DFT results

Ni₂CoMn (space group Pmmm, No. 47) by PW91 (remark: not the ground state) -> total magnetic moment per atom 1.38 μ_B/atom
Ni₃Pt₃FeMn (space group P-4m2, No. 115), same cell size and shape as MnFeCo₃Ni₃ by WC -> total magnetic moment per atom 0.94 μ_B/atom
1T-iron diiodide, [11-20] axis strained uniaxially by -1% by r2SCAN+rVV10 -> total magnetic moment per atom 0.00 μ_B/atom
magnetite (triiron tetraoxide), at a pressure of 8 GPa by r²SCAN -> total magnetic moment per atom 0.57 μ_B/atom [experiment: Fe3O4 (cubic, Fd-3m) at ambient pressure: saturation moment per atom 0.571 μB]
HfNiF₆ (space group Fm-3m, No. 225) by PBE+U -> total magnetic moment per atom 0.25 μ_B/atom
Ge₂VSbTe₅ (space group P3m1, No. 156), +1.6% isotropic strain within the (0001) plane by revPBE -> total magnetic moment per atom 0.23 μ_B/atom
MoVSSe₃ (space group P3m1, No. 156) by HSE -> total magnetic moment per atom 0.17 μ_B/atom
Na2MnGeS4 (space group I-42m), -1.2% biaxial strain in the (110) plane by DFT-LDA -> total magnetic moment per atom 0.00 μ_B/atom
SnAg₂Mn (space group Fm-3m, No. 225) by GGA-PBEsol -> total magnetic moment per atom 1.03 μ_B/atom
Sr2HfRuO6 (space group I4/m), +2% biaxial strain in the (001) plane, other dimensions held by r²SCAN -> total magnetic moment per atom 0.20 μ_B/atom
VHfO₄ (space group P2₁/c, No. 14) by PBE+U -> total magnetic moment per atom 0.17 μ_B/atom
HfWTi2O8 (space group P-4m2), +3% biaxial strain in the (110) plane, other dimensions held by GGA-PBE -> total magnetic moment per atom 0.12 μ_B/atom
HFeO₂ (space group P-1, No. 2), at a pressure of 2 GPa by GGA-PBEsol -> total magnetic moment per atom 0.00 μ_B/atom
ZrReS2Te2 (space group P-6m2) by r2SCAN+D3(BJ) -> total magnetic moment per atom 0.06 μ_B/atom
CoAl2 (space group P-3m1) by GGA-PBEsol -> total magnetic moment per atom 0.12 μ_B/atom
half-Heusler PdMnSb, opposite spins on successive (001) layers by AM05 -> total magnetic moment per atom 0.00 μ_B/atom [experiment: PdMnSb (C1b, F-43m): saturation moment per atom 1.32 μB]
CoIO₄ (space group Pnma, No. 62) by PBE+U -> total magnetic moment per atom 0.00 μ_B/atom
MnCs₂S₂ (space group Ibam, No. 72) by DFT-LDA -> total magnetic moment per atom 1.00 μ_B/atom
FeMn₃Ca₆O₁₂ (space group R32, No. 155) by PBE+U -> total magnetic moment per atom 0.23 μ_B/atom
ReNbS₂Se₂ (space group P3m1, No. 156) by PBE+D3(BJ) -> total magnetic moment per atom 0.03 μ_B/atom
Ca6Ni2Sn7 (space group C2/m) by GGA-PBE -> total magnetic moment per atom 0.00 μ_B/atom
BiNiCa (space group Pnma, No. 62) by GGA-PBE -> total magnetic moment per atom 0.00 μ_B/atom
SbFeS₃ (space group R3c, No. 161) by GGA-PBEsol -> total magnetic moment per atom 0.00 μ_B/atom
VMnN₂ (space group R-3m, No. 166) by GGA-PBEsol -> total magnetic moment per atom 0.79 μ_B/atom